PrSmAl2O6 (R32, rhombohedral)
functional: DFT-r2SCAN
density: 6.93 g/cm3
energy relative to competing phases: 5 meV per atom

Hf2Pd4Pt9 (P63/mcm, hexagonal)
functional: DFT-r2SCAN
density: 17.99 g/cm3
energy relative to competing phases: 47 meV per atom
cohesive energy: 5.94 eV/atom
total DOS at the Fermi energy: 0.55 per eV per atom

Mo4ZnSnB4 (I-42m, tetragonal)
functional: DFT-r2SCAN
enthalpy of formation: -0.37 eV/atom

Nb5MoC6 (Cmcm, orthorhombic)
functional: DFT (LDA)
modulus of rigidity: 211 GPa
elastic modulus: 525 GPa